Computed values

| compound | space group | case | method | result |
|---|---|---|---|---|
| BaAu3Ga2 | P6/mmm | neutral Ga vacancy, 36-atom cell | hybrid DFT (HSE06) | N(E) within ~0.4 eV of E_F 0.396 states/eV per atom |
| RhInNa2O4 | P2/m | Ca substitutional on Na (site 1 of 2), 1 out of 8 | N12 | total spin moment per cell 1 μ_B; maximum local spin moment 0.729 μ_B |